Simulation summary

| Crystal | Symmetry | System | experiment | Theory | Remark | Result |
|---|---|---|---|---|---|---|
| ZnTiF6 | R-3 | (01-12) surface | - | r2SCAN meta-GGA | - | ionisation energy 9.89 eV |
| rhombohedral scandia | R-3c | - | Sc2O3 (cubic, Ia-3): band gap 6.0 eV | DD-RSH-CAM | - | calculated bandgap energy 7.48 eV |
| rhombohedral HfNi6Si4 | R-3m | - | - | r2SCAN meta-GGA | the magnetic order is undecided | max. atomic moment 0.19 μB; μ_0M 0.11 T; absolute spin polarisation at the Fermi level 5 %; energy gain of the FM state over the most stable alternative spin configuration 0.0 meV per magnetic atom |
| Nb3Rh7 | C2/m | - | - | r²SCAN+rVV10 | - | K_0 269 GPa |
| cubic LiMgPdSb | F-43m | - | - | r2SCAN meta-GGA | - | net magnetic moment μ 0.00 μ_B/atom |
| rhombohedral GeAs2Se4 | R-3m | interstitial iron (Fe_i) | - | the study of a defect (r²SCAN+rVV10, against HSE06's band edges) | - | E_f(defect) at E_F = (E_V + E_C)/2 for the most favorable chemical potentials 1.33 eV; interstitial E_f at E_F = E_g/2 (elemental chemical potential) 0.72 eV |
| FeCo3Ni3 | P63/m | (0001) surface | - | r2SCAN meta-GGA | - | DFT-r2SCAN adsorption energy of atomic hydrogen -0.60 eV; r2SCAN E_ad(CO) -1.763 eV; E_ads(H) − E_ads(CO) (r²SCAN) 1.16 eV |
| rhombohedral AgAsSe2 | R-3m | - | AgAsSe2 (rocksalt (B1), Fm-3m): band gap 0.9 eV | r²SCANh | - | calculated E_g^dir 1.27 eV; volumetric mass density 6.62 g cm⁻³; formation energy with respect to competing phases 98 meV atom⁻¹ |
| trigonal Cd2CoBr6 | P-31m | - | - | r²SCAN+rVV10 | - | heat of formation -0.90 eV per atom |
| Nb5Ga13 | Cmmm | (110) surface | - | r2SCAN meta-GGA | - | WF 4.34 eV |
| (0001)-oriented rhombohedral Ti2AsTe2 surface | R-3m | - | - | optB86b-vdW | - | E_surf 0.23 J/m² |
| (100)-oriented orthorhombic Ag2SiSe2S surface | Cmc21 | - | - | r²SCAN+rVV10 | - | depth of the valence band maximum below the vacuum level in semilocal DFT 5.49 eV; depth of the conduction band minimum below the vacuum level in semilocal DFT 4.35 eV |
| (21-30)-oriented hexagonal Zr4Al3 surface | P6/mmm | - | - | r2SCAN meta-GGA | - | E_surf 2.03 J/m² |
| tetragonal AgCd2AlTe4 | I-42m | - | - | HSE06 hybrid DFT | - | calculated E_g^dir 1.77 eV; calculated E_g (with SOC) 1.53 eV |
| Sc5Ga3 | C2/m | - | - | r2SCAN meta-GGA | - | elongation of the Wulff shape 1.01; degree of flatness of the equilibrium particle shape 1.113; Wulff area fraction of the main facet family 16 %; average surface energy of the equilibrium crystal shape 1.38 J/m²; formation energy ΔE_f for a 5 nm crystallite -0.373 eV per atom; degree of sphericity of the equilibrium crystal habit 0.97 |
| double perovskite Ba2YbTaO6 | - | - | - | r²SCAN+rVV10 | the magnetic order is undecided | net magnetic moment μ 0.10 μ_B/atom |
| fergusonite YNbO4 | C2/c | W on Nb's site | - | the study of a defect in HSE06 (with r²SCAN's lattice and size correction) | - | E_C − E_D (HSE06) 1.47 eV; HSE06 defect acceptor level above the VBM 4.65 eV; ionisation energy of the defect's deepest level with respect to the nearer band edge (HSE06) 1.47 eV |
| monoclinic CuPdTe4 | P2/m | - | - | r2SCAN meta-GGA | - | volumetric mass density 7.66 g cm⁻³; formation energy with respect to competing phases 32 meV atom⁻¹; crystal binding energy relative to isolated atoms 3.01 eV per atom; Fermi-level density of states 0.46 per eV per atom |
| Cd3BeTe4 | P-43m | - | - | HSE06+D3 | - | net magnetic moment μ 0.00 μ_B/atom |
| sillenite PbBi12O20 | - | - | - | HSE06 hybrid DFT | - | min[E_CB2(k) − E_CB1(k)] for k near the CBM (HSE06, up to 5 eV) 0.09 eV |
| (320)-oriented orthorhombic ZnHfN2 surface | Pna21 | - | - | r²SCAN+rVV10 | may be polar | E_surf 2.18 J/m² |
| hexagonal Hf2AuAl3 | P63/mmc | nonmagnetic calculation | - | r2SCAN meta-GGA | - | volumetric mass density 10.24 g cm⁻³; crystal binding energy relative to isolated atoms 5.08 eV per atom; Fermi-level density of states 0.701 per eV per atom |
| tetragonal Zr2RhAu3 | P4/mmm | - | - | r2SCAN meta-GGA | - | heat of formation -0.51 eV per atom |
| cubic Ba8Sr8Ca7SnMo8O48 | F-43m | - | - | r2SCAN meta-GGA | - | heat of formation -2.86 eV per atom |